Calculated properties

| Compound | Symmetry | Case | Theory | Remark | Result |
|---|---|---|---|---|---|
| BiSbIn2O6 | Pmn21 | -1% strain applied along the [001] axis | PBEsol | without LO-TO splitting | maximum zone-center phonon frequency (no LO-TO splitting) 552 1/cm |
| W5Ru3 | P-4m2 | - | PBEsol | - | modulus of rigidity (Hill average) 121.3 GPa; aggregate Young's modulus Y (VRH) 323.6 GPa; stiffness matrix element C11 593.7 GPa; stiffness matrix element C12 176.2 GPa; stiffness matrix element C13 199.8 GPa; stiffness matrix element C33 583.2 GPa |